Calculated properties

CaOsO3 (Pnma) by r2SCAN meta-GGA => elastic tensor component C$_{44}$ 48.8 GPa, elastic tensor component C$_{55}$ 126 GPa, elastic tensor component C$_{66}$ 75.5 GPa
VOCl3 (Pnma) by r2SCAN+rVV10 => O NQCC (absolute value) 0.904 MHz, O NQR frequency ν$_{NQR}$ (highest line) 0.271 MHz